Crystal & Symmetry & Case & Method & Result \\
\hline
Rh & Fm3̄m & Rh-site Ir impurity at the edge dislocation (b = 1/2⟨110⟩), Burgers vector 1/2⟨110⟩, line along ⟨112⟩, glide plane (111), one defect per 9.3 Å of line & DFT-PBEsol & shortest interatomic distance to Ir at the core 2.65 Å; net charge of Ir at the dislocation core from Löwdin population analysis 0.24 e; separation between the most favourable binding site and the centre of the dislocation core 5.4 Å; excess Voronoi cell volume at its preferred segregation site in the solute-free core 4.7 % \\
W & Im3̄m & Ir solute substituting for W at the screw dislocation with Burgers vector 1/2⟨111⟩, Burgers vector 1/2⟨111⟩, line along ⟨111⟩, one defect per 8.2 Å of line & DFT-PBEsol & distance between Ir and its closest neighboring atom in the bulk 2.75 Å; Lowdin charge of Ir, bulk 0.31 e \\